Calculated properties

According to DFT-HSE06, the Li–B complex ($\mathrm{Li_{Al}}$–$\mathrm{B_{Al}}$) in wurtzite aluminum nitride [#186] (charge -1, spin 1/2, about C1 symmetry, nucleus: Al with 4 N at 1.86 to 1.96 Å, 1.96 Å from the atom with the most spin) (remark: the isotropic part lacks core polarization) has a principal ²⁷Al hyperfine coupling of smallest magnitude of -21.7 MHz, an intermediate-magnitude principal component of A(²⁷Al) of -24.4 MHz and a largest-magnitude principal value of the ²⁷Al hyperfine tensor of -25.2 MHz. At the DFT-HSE06 level, an Ir-for-Al substitution ($\mathrm{Ir_{Al}}$) in alpha-alumina (charge -3, spin 1/2, about C1 symmetry, nucleus: Al with 3 O at 1.79 to 1.81 Å, 2.34 Å from the atom with the most spin) (remark: this charge is never the stable one; the isotropic part lacks core polarization) shows a principal ²⁷Al hyperfine coupling of smallest magnitude of -11.3 MHz, an intermediate-magnitude principal component of A(²⁷Al) of -12.5 MHz and a largest-magnitude principal value of the ²⁷Al hyperfine tensor of -13.0 MHz.